compound, symmetry, theory, calculated smallest direct gap [eV], volumetric mass density [g/cm^3], ΔE vs. competing phases [meV atom⁻¹], measured
ScAlO3, "P63cm, no. 185", r²SCANh, 6.26, 3.92, 13, "ScAlO3 (perovskite, Pnma): density 4.28 g/cm³"